According to DD-r2SCAN, a substitutional cobalt impurity at the germanium site (CoGe) in rutile GeO₂ (in its lowest form at each charge) (remark: not checked against measurements) has a relaxation volume (charge -1, Fermi level at the valence band top) of 0.7 Å³, a relaxation volume (charge -1, Fermi level at the conduction band bottom) of -7.7 Å³, a slope of the formation energy with tensile biaxial strain in the (001) plane (charge -1, Fermi level at the valence band top) of -16 meV/% and a slope of the formation energy with tensile strain under uniaxial stress along [100] (charge -1, Fermi level at the valence band top) of -4 meV/%. At the r2SCAN level, beryllium at a substitutional site (BeSi) in c-Si (in its lowest form at each charge) shows a relaxation volume (charge -2, Fermi level at the valence band top) of -7.4 Å³, a relaxation volume (charge -2, Fermi level at the conduction band bottom) of -1.8 Å³, a slope of the formation energy with tensile biaxial strain in the (001) plane (charge -2, Fermi level at the valence band top) of 57 meV/% and a slope of the formation energy with tensile strain under uniaxial stress along [110] (charge -2, Fermi level at the valence band top) of 27 meV/%. According to DD-r2SCAN, a substitutional carbon impurity at the nitrogen site paired with a substitutional lithium impurity at the aluminum site (CN–LiAl) in 2H-AlN (in its lowest form at each charge) (remark: the pair may not be bound; not checked against measurements) has a relaxation volume (charge -3, Fermi level at the valence band top) of 9.9 Å³, a relaxation volume (charge -3, Fermi level at the conduction band bottom) of -11.2 Å³, a slope of the formation energy with tensile biaxial strain in the (001) plane (charge -3, Fermi level at the valence band top) of -632 meV/% and a slope of the formation energy with tensile strain under uniaxial stress along [100] (charge -3, Fermi level at the valence band top) of -225 meV/%. According to HSE06, a substitutional oxygen impurity at the nitrogen site paired with a nitrogen vacancy (ON–VN) in α-GaN (in the lowest form on its migration path) (remark: the pair may not be bound; a rival form or path lies close; not checked against measurements) has a relaxation volume (charge +2, Fermi level at the valence band top) of 0.2 Å³ and a relaxation volume (charge +2, Fermi level at the conduction band bottom) of 12.4 Å³. At the r2SCAN level, the gold–vacancy pair (AuTi–VTi) in hexagonal close-packed Ti (in the lowest form on its migration path) (remark: a rival form or path lies close; the same calculation in PBEsol missed its lab check) shows a relaxation volume of -7.1 Å³. According to PBEsol, a substitutional silicon impurity at the aluminum site (SiAl) in theta-Al₂Cu (I4/mcm) (remark: not checked against measurements) has a relaxation volume of -2.1 Å³, a slope of the formation energy with tensile biaxial strain in the (001) plane of 47 meV/% and a slope of the formation energy with tensile strain under uniaxial stress along [100] of 15 meV/%. At the DD-r2SCAN level, a substitutional carbon impurity at the silicon site paired with a nitrogen vacancy (CSi–VN) in β-Si₃N₄ (P6₃/m) (in its lowest form at each charge) (remark: not checked against measurements) shows a relaxation volume (charge +3, Fermi level at the valence band top) of -1.9 Å³, a relaxation volume (charge +3, Fermi level at the conduction band bottom) of 4.9 Å³, a slope of the formation energy with tensile biaxial strain in the (001) plane (charge +3, Fermi level at the valence band top) of -196 meV/%, a slope of the formation energy with tensile strain under uniaxial stress along [100] (charge +3, Fermi level at the valence band top, minimum over orientations) of -102 meV/% and a slope of the formation energy with tensile strain under uniaxial stress along [100] (charge +3, Fermi level at the valence band top, maximum over orientations) of 29 meV/%. At the r2SCAN level, interstitial Co in NiSi2 (Fm-3m) (remark: the real crystal may never be dilute in its defects) shows a relaxation volume (192-site supercell) of 4.5 Å³, a distance from the defect atom to the nearest Si atom of 2.40 Å and a Bader charge of the Co defect atom of -0.16 e.